With ωB97X-D3(BJ), we obtain for gaseous MoCp2Cl2⁺ (doublet, cation of: dichlorobis(cyclopentadienyl)molybdenum) a net Hirshfeld charge on the Mo atom of 0.61 e, a net Hirshfeld charge per cyclopentadienyl (Cp) ligand of 0.38 e, a charge on each chlorine atom by Hirshfeld partitioning of -0.19 e, a Mo Hirshfeld spin population of 0.77, a Hirshfeld spin population on each cyclopentadienyl ligand of 0.01 and a Hirshfeld spin density on each chlorine atom of 0.10.
Calculations on gaseous Mo(EtCp)(CO)2⁺ (singlet, rearranged, cation of: dicarbonyl(ethylcyclopentadienyl)molybdenum) with ωB97X-D3(BJ) (remark: a ground state's spin is unsure) yield a net Hirshfeld charge on the Mo atom of 0.50 e.
Calculations on gaseous Mo(CO)5(PMe3) (name: pentacarbonyl(trimethylphosphine)molybdenum) with ωB97X-D3(BJ) yield a net Hirshfeld charge on the Mo atom of 0.13 e, a lowest carbonyl ligand Hirshfeld charge q(CO) of -0.09 e, a most positive Hirshfeld charge on a single CO ligand of -0.07 e and a Hirshfeld charge on the trimethylphosphine ligand of 0.23 e.
Calculations on gaseous Mo(CO)4(NMe3)⁻ (doublet, anion of: tetracarbonyl(trimethylamine)molybdenum) with ωB97X-D3(BJ) yield a net Hirshfeld charge on the Mo atom of 0.14 e, a lowest carbonyl ligand Hirshfeld charge q(CO) of -0.32 e, a most positive Hirshfeld charge on a single CO ligand of -0.29 e, a Hirshfeld charge on the trimethylamine ligand of 0.08 e, a Mo Hirshfeld spin population of 0.35 and a minimum Hirshfeld spin population on a single CO ligand of -0.03.
Calculations on gaseous MoCl(CO)3⁻ (singlet, anion of: tricarbonylchloromolybdenum) with ωB97X-D3(BJ) yield a net Hirshfeld charge on the Mo atom of 0.27 e, a net Hirshfeld charge on the Cl atom of -0.40 e and a q_Hirshfeld per CO ligand of -0.29 e.
With ωB97X-D3(BJ), we obtain for gaseous MoCl4(PMe3)⁺ (doublet, cation of: tetrachloro(trimethylphosphine)molybdenum) a net Hirshfeld charge on the Mo atom of 0.63 e, a lowest net atomic charge on Cl from Hirshfeld population analysis of -0.08 e, a Hirshfeld charge of the most positive chlorine atom of 0.03 e, a Hirshfeld charge on the trimethylphosphine ligand of 0.57 e, a Mo Hirshfeld spin population of 0.80 and a lowest spin population on an individual chlorine atom from Hirshfeld analysis of 0.00.
With ωB97X-D3(BJ), we obtain for gaseous MoF2Cl (name: chlorodifluoromolybdenum) a net Hirshfeld charge on the Mo atom of 0.74 e, a charge on each fluorine atom by Hirshfeld partitioning of -0.26 e, a net Hirshfeld charge on the Cl atom of -0.21 e, a Mo Hirshfeld spin population of 2.71, a Hirshfeld spin density on each fluorine atom of 0.09 and a Cl Hirshfeld spin population of 0.11.
With ωB97X-D3(BJ), we obtain for gaseous MoH6⁻ (doublet, anion of: molybdenum hexahydride) a net Hirshfeld charge on the Mo atom of 0.13 e, a lowest net atomic charge on H from Hirshfeld population analysis of -0.24 e, a Hirshfeld charge of the most positive hydrogen atom of -0.17 e, a Mo Hirshfeld spin population of 0.95, a lowest spin population on an individual hydrogen atom from Hirshfeld analysis of 0.00 and a max. Hirshfeld spin on any one H atom of 0.02.